{"formula": "In2S3 analogue of monolayer α-In2Se3", "case": "in a form that is polar, but stacked as AbBaC, on its own relaxed lattice", "xc": "r²SCAN", "remark": "not checked against measurements", "ΔE relative to the polar phase [meV per 5-atom cell]": 4.44}
{"formula": "Ga2S3 analogue of monolayer α-In2Se3", "case": "at -2% biaxial strain, in a form with sixfold metals and the middle anion centred (AbCaB), on the polar form's lattice", "xc": "DFT-LDA", "remark": "not checked against measurements", "ΔE relative to the polar phase [meV per 5-atom cell]": 236.90}
{"formula": "Ga2Se3 analogue of monolayer α-In2Se3", "case": "at +1% biaxial strain, in a form with sixfold metals and the middle anion centred (AbCaB), on the polar form's lattice", "xc": "DFT-LDA", "remark": "not checked against measurements", "ΔE relative to the polar phase [meV per 5-atom cell]": 383.62}
{"formula": "single-layer In2Se3 (α-In2Se3 prototype)", "case": "at -2% biaxial strain, in a form with sixfold metals and the middle anion moved along a lattice vector, on the polar form's lattice", "xc": "DFT-LDA", "remark": "not checked against measurements", "ΔE relative to the polar phase [meV per 5-atom cell]": -70.18}